Within r²SCAN, Re substituting for Mg in MgZn7Se8 (F-43m) (ordered alloy) (remark: the spin is unsure) is found to have a unpaired electrons (charge +3) of 2, a unpaired electrons (charge +2) of 1, a unpaired electrons (charge +1) of 0.0, a local moment on the Re atom (charge +3, in its PAW sphere) of 1.38 μB and a local moment on the Re atom (charge +2, in its PAW sphere) of 0.74 μB.
Sr substituting for Al in CuAu-I GaAlAs2 (ordered alloy) was studied in r²SCAN, where its unpaired electrons (charge 0) equals 1 and its unpaired electrons (charge -1) equals 0.0.
Within r²SCAN+rVV10, Bi substituting for Se in hexagonal CdSe (remark: the spin is unsure) is found to have a unpaired electrons (charge +3) of 0.0, a unpaired electrons (charge +1) of 2, a unpaired electrons (charge 0) of 1, a unpaired electrons (charge -1) of 0.0, a local moment on the Bi atom (charge +1, in its PAW sphere) of 0.82 μB and a local moment on the Bi atom (charge 0, in its PAW sphere) of 0.40 μB.
Within r²SCAN, Sr substituting for Y in cubic Y2O3 (Ia-3) (lattice site of multiplicity 8 and Wyckoff letter a, bonded to 6 O, bond lengths averaging 2.28 Å) is found to have a unpaired electrons (charge +1) of 0.0.
C substituting for O in c-In2O3 was studied in r²SCAN, where its unpaired electrons (charge +6) equals 0.0.
Vanadium (V, which isn't a vacancy) on Hf's site in HfO2 (P42/nmc) was studied in r²SCAN, where its unpaired electrons (charge +1) equals 0.0, its unpaired electrons (charge 0) equals 1, its unpaired electrons (charge -1) equals 2 and its unpaired electrons (charge -2) equals 3.